We ran optB88-vdW on rev-vdW-DF2 geometries on an ordered monolayer of the carboxylic acid C8H8O2 (R-COOH → RCOO* + ½ H2, R = benzyl) on bare Ta(110) (4.35 molecules per nm², 2 per cell) (remark: not checked against measurements; noisy by about 0.05 eV) and found that its work function of the bare surface is 4.99 eV.
We ran r²SCAN+rVV10 on rev-vdW-DF2 geometries on an ordered monolayer of the sulfonic acid C10H5F17O3S (R-SO3H → RSO3* + ½ H2, R = 1H,1H,2H,2H-perfluorodecyl) on clean Al(111) single-crystal surface (2.42 molecules per nm², 1 per cell) (remark: not checked against measurements) and found that its work function of the bare surface is 4.18 eV.
We ran r²SCAN+rVV10 on rev-vdW-DF2 geometries on an ordered monolayer of the phosphonic acid C8H19O3P (R-PO(OH)2 → RPO3H* + ½ H2, R = octyl) on Ta-terminated (0001) face of θ-TaN (3.36 molecules per nm², 1 per cell) (remark: not checked against measurements) and found that its work function of the bare surface is 5.24 eV.
When an ordered monolayer of the phosphonic acid C11H26NO3P (R-PO(OH)2 → RPO3H* + ½ H2, R = 11-aminoundecyl) on clean Cu(100) single-crystal surface (5.26 molecules per nm², 2 per cell) is calculated with rev-vdW-DF2 (remark: not checked against measurements), the work function of the bare surface is 4.81 eV.
When an ordered monolayer of the sulfonic acid C12H26O3S (R-SO3H → RSO3* + ½ H2, R = dodecyl) on clean Pt(111) single-crystal surface (4.28 molecules per nm², 2 per cell) is calculated with optB88-vdW on rev-vdW-DF2 geometries (remark: not checked against measurements; noisy by about 0.05 eV), the work function of the bare surface is 6.00 eV.
We ran optB88-vdW on rev-vdW-DF2 geometries on an ordered monolayer of the thiol C4H10S (R-SH → RS* + ½ H2, R = butyl) on bare (001) face of tetragonal W$_2$N adopting the β-Mo$_2$N structure (3.64 molecules per nm², 2 per cell) (remark: not checked against measurements; noisy by about 0.05 eV) and found that its work function of the bare surface is 4.23 eV.
When an ordered monolayer of the carboxylic acid C13H26O2 (R-COOH → RCOO* + ½ H2, R = dodecyl) on bare WC(0001), ending in W (4.55 molecules per nm², 1 per cell) is calculated with r²SCAN+rVV10 on rev-vdW-DF2 geometries (remark: not checked against measurements), the work function of the bare surface is 5.15 eV.
When an ordered monolayer of the phosphonic acid C6H6F9O3P (R-PO(OH)2 → RPO3H* + ½ H2, R = 1H,1H,2H,2H-perfluorohexyl) on clean Ir(111) single-crystal surface (2.24 molecules per nm², 1 per cell) is calculated with BEEF-vdW on rev-vdW-DF2 geometries (remark: not checked against measurements), the work function of the bare surface is 5.72 eV.
When an ordered monolayer of the phosphonic acid C4H11O3P (R-PO(OH)2 → RPO3H* + H*, R = butyl, H* on a surface anion) on bare (110)-oriented RuO$_2$ surface (5.1 molecules per nm², 2 per cell) is calculated with BEEF-vdW on rev-vdW-DF2 geometries (remark: not checked against measurements; r2SCAN+rVV10's magnetism here may be an artefact), the work function of the bare surface is 5.78 eV.
When an ordered monolayer of the carboxylic acid C7H6O2 (R-COOH → RCOO* + ½ H2, R = phenyl) on bare β-Mo2N(001) (3.69 molecules per nm², 2 per cell) is calculated with rev-vdW-DF2 (remark: not checked against measurements; r2SCAN+rVV10's magnetism here may be an artefact), the work function of the bare surface is 4.14 eV.
We ran optB88-vdW on rev-vdW-DF2 geometries on an ordered monolayer of the phosphonic acid C7H9O3P (R-PO(OH)2 → RPO3H* + ½ H2, R = benzyl) on clean Rh(111) single-crystal surface (4.6 molecules per nm², 2 per cell) (remark: not checked against measurements; noisy by about 0.05 eV) and found that its work function of the bare surface is 5.46 eV.
When an ordered monolayer of the thiol C11H22S (R-SH → RS* + ½ H2, R = undec-10-enyl) on clean Au(111) single-crystal surface (4.58 molecules per nm², 1 per cell) is calculated with BEEF-vdW on rev-vdW-DF2 geometries (remark: not checked against measurements; without the herringbone reconstruction), the work function of the bare surface is 5.34 eV.
We ran r²SCAN+rVV10 on rev-vdW-DF2 geometries on an ordered monolayer of the thiol C11H22S (R-SH → RS* + ½ H2, R = undec-10-enyl) on clean Ag(111) single-crystal surface (4.63 molecules per nm², 1 per cell) (remark: not checked against measurements) and found that its work function of the bare surface is 4.53 eV.